| Compound | System | Functional | Remark | Isotropic ¹¹⁵In hyperfine coupling a [MHz] | Axial ¹¹⁵In hyperfine coupling b (A∥ = a + 2b) [MHz] |
|---|---|---|---|---|---|
| c-In$_2$O$_3$ | point defect Mo$_{In}$, charge +2, spin 1/2, on the In site with 6 O at a mean 2.19 Å, about C2 symmetry, nucleus: In with 6 O at 2.14 to 2.42 Å, 3.43 Å from the atom with the most spin, mean of 2 alike | DD-PBE0 on HSE06 geometries | the isotropic part lacks core polarization | 57.2 | 0.97 |